ordered In0.6Ga0.4P0.4As0.6 (C2); PBEsol (remark: doubtful: it relaxed to a cell whose proportions differ from the given one's by over 8%); atomic volume: 24.8 A^3/atom
RbKS (Pnma), As_S center, 1 of 8 replaced; r2SCAN; calculated energy gap between occupied and unoccupied states: 0.573 eV
HfNiGe2 (P4/nmm), (100) slab, d_slab = 7.6 Å; HSE06; density of electronic states g(E) within roughly 0.2 eV on either side of the Fermi level: 0.424 states/eV per atom
ordered TlBr0.6I0.4 (C2/m), neutral V_Tl center (next to 4 Br, 2 I and 1 Tl), 30-atom host supercell, chemical potentials taken from the elemental phases; r2SCAN; energy of formation: 2.13 eV
TaRu2Rh (P4/mmm), neutral Rh_Ru center, supercell size: 32 atoms; r2SCAN; average outward breathing displacement of the defect's nearest neighbours: 0.006 Å; maximum host-atom displacement: 0.015 Å
dialuminum trisulfide (C2/m), neutral V_Al center (6-fold site), supercell size: 60 atoms; vdW-DF2 (remark: doubtful: the moment doesn't fit the electron count, so bands are partly filled on this k-mesh); calculated maximum bandgap in the neighbourhood of the Fermi energy: 1.664 eV; calculated energy gap between occupied and unoccupied states: 0.000 eV; vs measured: undoped Al2S3 (wurtzite): band gap 4.1 eV (298 K)
Hf3Zr7Ga3Sb3 (P-62m); r2SCAN+D3(BJ)-ATM; density of electronic states g(E) within roughly 0.4 eV on either side of the Fermi level: 0.544 states/eV per atom
CaPb3 (Pm-3m), neutral V_Ca center, Ca-rich environment, 32 atoms per supercell; SCAN+rVV10 (remark: doubtful: it includes the strain energy of another functional's geometry); energy of formation: 2.41 eV
CaCu2O3 (Pmmn); r2SCAN; E_f: -1.56 eV/atom
ZnInAsTe (R3m), (11-20) surface, 10.7 Å film; MS0; EA: 4.14 eV
Cd2HgZn3S6 (P3m1), In substituting for Zn (site 1 of 3), 1 in 12; HSE06 (remark: doubtful); net spin magnetic moment per cell: 0.000 μ_B; highest spin magnetic moment among all atomic sites: 0.000 μ_B
HfZrTiPdNi3As4 (P1), Si_As center (5-fold site), 1 of 12 replaced; SOGGA (remark: doubtful: it includes the strain energy of another functional's geometry); substitution energy: 0.41 eV
TaSnS2Se2 (P-1); r2SCAN+SOC; density of electronic states g(E) within roughly 0.4 eV on either side of the Fermi level: 0.315 states/eV per atom
Zr8NO2 (P-3m1), (10-10) slab, d_slab = 5.8 Å; SevenNet-0 (machine-learned potential); E_surf: 1.20 J/m2
Sr4Sb2O (I4mm), (100) slab, d_slab = 12.3 Å; MS2 (remark: doubtful); electron work function: 2.93 eV
Ru3Co (P63/mmc), (10-10) slab, d_slab = 13.7 Å; r2SCAN (remark: doubtful); net magnetization: 0.32 μ_B/atom
Fe2Pt2PdNi (Cm), (010) slab, d_slab = 3.8 Å; PBEsol; density of electronic states g(E) within roughly 0.2 eV on either side of the Fermi level: 1.133 states/eV per atom; spin polarization ratio near the Fermi energy: -61.25 %; highest spin magnetic moment among all atomic sites: 3.183 μ_B
TiRhGe (P63/mmc); HSE06 (remark: doubtful: it includes the strain energy of another functional's geometry); E_f: -0.90 eV/atom
Ti3Zn2Ga (Cmmm), (100) slab, d_slab = 7.9 Å; PBEsol; density of electronic states g(E) within roughly 0.2 eV on either side of the Fermi level: 1.140 states/eV per atom
cesium tetrabromogallate (Pnma), (100) slab, d_slab = 12.2 Å; HSE12; EA: 2.60 eV
CaPdCuGa (R3m); r2SCAN; atomic volume: 19.8 A^3/atom
ordered Hf0.5Zr0.5TaSe4 (Cm), vanadium replacing Ta (site 2 of 2), 1 of 4 replaced; HSE03; net spin magnetic moment per cell: 2.008 μ_B; highest spin magnetic moment among all atomic sites: 1.899 μ_B
CaPdPtGe2 (I-4m2), Co_Pd center, 1 of 5 replaced; HSEsol; density of electronic states g(E) within roughly 0.4 eV on either side of the Fermi level: 0.374 states/eV per atom; spin polarization ratio near the Fermi energy: 2.51 %; net spin magnetic moment per cell: 1.875 μ_B; highest spin magnetic moment among all atomic sites: 1.832 μ_B
Nb2TiGe2 (P4/mbm); SevenNet-0 (machine-learned potential); atomic volume: 17.1 A^3/atom